Simulation summary

Crystal; Space group; Case; Functional; Calculated E_gap [eV]
LaO2SSc; Cmcm; -; r²SCAN+rVV10; 2.93
Ca3Cu4Si2(010) slab; C2/m; 8.0 Å film; DFT-HSE06; 0.00
Al3PdSr(100) slab; I4mm; 10.8 Å film; DFT-HSE06; 0.00
Pb2SeSnTe2; P3m1; -; DFT-HSE06; 0.71